Calculated properties

GGA-PBEsol predicts that Mg2CdZnO4 (magnesium cadmium zinc oxide) (space group I-42m) has a bulk modulus B0 of 121 GPa. PET-OMAD-S (machine-learned potential) predicts that the Nb-Ir compound NbIr3 (space group R-3m) has a bulk modulus B0 of 304 GPa. GGA-PBEsol gives MgCdHg2Te4 (magnesium cadmium mercury telluride) (space group Pm) a bulk modulus B0 of 40 GPa. PET-OMat-S (machine-learned potential) gives CeLiGe (space group P63/mmc) a bulk modulus B0 of 46 GPa. rVV10 gives Ta3V3Se4 (space group Amm2) a bulk modulus B0 of 72 GPa. MACE-MPA-0 (machine-learned potential) gives CdAlNO (space group Pmc21) a bulk modulus B0 of 125 GPa. r²SCAN gives calcium oxide (space group P63/mmc) a bulk modulus B0 of 113 GPa. When CaO (Fm-3m) is measured, the bulk modulus is 114 GPa (298 K, crystalline). DFT-LDA predicts that MgHgS2 (magnesium mercury sulfide) (space group Pmn21) has a bulk modulus B0 of 62 GPa. GGA-PBEsol gives the W-Ir-Ga compound WIr2Ga (space group P4/mmm) a bulk modulus B0 of 290 GPa. SevenNet-0+D3(BJ) (machine-learned potential) gives Hf2GeS4Se2 (space group Cm) a bulk modulus B0 of 34 GPa. GGA-PBEsol predicts that LaGeNO2 (space group Imma) has a bulk modulus B0 of 188 GPa. GGA-PBEsol predicts that AgCuIn2Se4 (space group I-42m) has a bulk modulus B0 of 59 GPa. PET-MAD-S 1.6 (machine-learned potential) predicts that HfV2C2 (hafnium vanadium carbide) (space group R-3m) has a bulk modulus B0 of 193 GPa. rev-vdW-DF2 predicts that Al3As3Si3SeS2 (space group P31m) has a bulk modulus B0 of 34 GPa. GGA-PBEsol gives MnCo3Se4 (manganese cobalt selenide) (space group P-43m) a bulk modulus B0 of 60 GPa. GGA-PBEsol predicts that Mg4S2SeTe (space group I-42m) has a bulk modulus B0 of 49 GPa. GGA-PBEsol gives SrTiP2O8 (space group P-3) a bulk modulus B0 of 45 GPa. SevenNet-l3i5 (machine-learned potential) gives SrPbC4N4S4 (space group C2) a bulk modulus B0 of 22 GPa. PET-MAD-S 1.6+D3(BJ) (machine-learned potential) predicts that CsRbAuI (cesium rubidium gold iodide) (space group F-43m) has a bulk modulus B0 of 15 GPa. DFT-LDA predicts that the Ti-W-Cr compound TiWCr2 (space group Fm-3m) has a bulk modulus B0 of 253 GPa. MACE-MPA-0 (machine-learned potential) predicts that CsSnSbBr6 (space group P312) has a bulk modulus B0 of 8 GPa. MACE-MPA-0 (machine-learned potential) predicts that In3Ti3AlAs7 (space group R3m) has a bulk modulus B0 of 49 GPa. MACE-MPA-0 (machine-learned potential) predicts that V4AuGa (space group Cmmm) has a bulk modulus B0 of 141 GPa. PET-OMAD-S+D3(BJ) (machine-learned potential) predicts that Li2ZnBrCl3 (space group Cm) has a bulk modulus B0 of 20 GPa. GGA-PBEsol predicts that MgHg2Zn3S6 (magnesium mercury zinc sulfide) (space group P3m1) has a bulk modulus B0 of 66 GPa. GGA-PBEsol gives TaNi2P2 (tantalum nickel phosphide) (space group P-3m1) a bulk modulus B0 of 210 GPa. GGA-PBEsol predicts that Sr2Lu2Cu2SeS5 (space group Cm) has a bulk modulus B0 of 63 GPa. PET-MAD-S 1.6 (machine-learned potential) gives Sn2PbSiO8 (space group Imm2) a bulk modulus B0 of 198 GPa. PET-OMat-S (machine-learned potential) gives lithium gallium selenide (space group P3m1) a bulk modulus B0 of 29 GPa. HSE predicts that the Hf-Ag-Zn compound HfAg2Zn (space group Fm-3m) has a bulk modulus B0 of 117 GPa. SevenNet-l3i5 (machine-learned potential) predicts that the Ni-Au-In compound Ni4AuIn3 (space group P4/mmm) (remark: doubtful: it relaxed to a cell whose proportions differ from the given one's by over 8%) has a bulk modulus B0 of 136 GPa. PET-MAD-S 1.6 (machine-learned potential) gives La3AgAl3Ge2 (lanthanum silver aluminum germanide) (space group P-62m) a bulk modulus B0 of 66 GPa.